Zn5Ga10Ge5As6P14 in P1, #1
functional: r2SCAN
rigidity modulus: 53 GPa
Young's modulus (Y): 131 GPa

Ti3Ir2O10 in Pmma, #51
functional: r2SCAN
rigidity modulus: 107 GPa
Young's modulus (Y): 280 GPa